DFT results

formula & space group & theory & remark & result \\
\hline
Zn2CdMg2S5 & I-4m2 & DFT-PBEsol & - & second-order elastic constant C13 57.17 GPa; second-order elastic constant C33 86.58 GPa; second-order elastic constant C44 28.75 GPa; Poisson's ratio (Voigt–Reuss–Hill average) 0.350; isotropic aggregate VP 5.250 km/s; aggregate shear-wave velocity VS 2.525 km/s \\
Pd3PtTe2Se6 & P1 & PET-OMAD-S (machine-learned potential) & - & formation energy -0.3 eV/atom \\
Co3Cr2 & I4/mmm & DFT-PBEsol & doubtful & spin polarization near the Fermi level -15.87 %; highest spin magnetic moment among all atomic sites 0.298 μB \\
SnMg7 & Fm-3m & HSEsol & - & calculated electronic band gap 0.0 eV \\